{"formula": "Gd3NO3", "sg": "No. 214", "xc": "DFT-r2SCAN", "bulk modulus B [GPa]": 107}
{"formula": "(331) GeNbTc2 surface", "sg": "No. 225", "xc": "DFT-r2SCAN", "work function [eV]": 4.45}
{"formula": "(201) Se4Zr3 surface", "sg": "No. 65", "xc": "DFT-r2SCAN", "work function [eV]": 3.68}
{"formula": "As2CaGa2Ge2", "sg": "No. 166", "xc": "r²SCAN+rVV10", "atomic volume [Å³/atom]": 22.6}
{"formula": "NaMgBr2Cl", "sg": "Pnma", "case": "(100) surface", "xc": "DFT-r2SCAN", "surface energy [J/m2]": 0.26}
{"formula": "La4O24Pb4Ti7", "sg": "No. 64", "xc": "r²SCANh", "theoretical band gap Eg [eV]": 2.53}
{"formula": "Co3Ga3O8", "sg": "P4332", "case": "(110) surface", "xc": "DFT-r2SCAN", "ionisation energy [eV]": 5.27}
{"formula": "CaO6Ta2", "sg": "No. 31", "lab value": "CaO6Ta2 (phase not stated): band gap 4.0 eV", "xc": "r²SCANh", "theoretical band gap Eg [eV]": 4.04}
{"formula": "Ba2CaCe3La2O12", "sg": "No. 38", "xc": "DFT-r2SCAN", "modulus of rigidity [GPa]": 48, "elastic modulus [GPa]": 124}
{"formula": "Ag4O5W", "sg": "No. 82", "case": "temperature: 600, bands: hse06, carriers: holes, doping: 19", "xc": "strained cells' levels (r²SCAN, without spin-orbit coupling)", "hole deformation potential [eV]": 3.0}
{"formula": "Cu3Al", "sg": "P63/mmc", "xc": "DFT-r2SCAN", "bulk modulus B [GPa]": 152}
{"formula": "(11-20) MgO3Pt surface", "sg": "No. 161", "xc": "DFT-r2SCAN", "surface energy [J/m2]": 2.09}
{"formula": "La2S5Sn", "sg": "No. 55", "xc": "DFT-r2SCAN", "bulk modulus B [GPa]": 78}
{"formula": "Ge2O3Se", "sg": "No. 5", "xc": "r²SCAN+rVV10", "E_form [eV per atom]": -1.34}
{"formula": "C4K3S", "sg": "No. 166", "case": "wavelength: 1064, thickness: 10", "xc": "DFT-PBEsol", "CIELAB red–green component": 1, "color coordinate b*": -13, "C* value in CIELAB colour space": 13, "α_sol (flat surface) [%]": 68, "luminous transmittance in daylight (10 nm film) [%]": 91, "hyperbolic bandwidth [eV]": 0.39}
{"formula": "B2CsHfO9RbW", "sg": "No. 9", "xc": "DFT-r2SCAN", "E_form [eV per atom]": -2.72}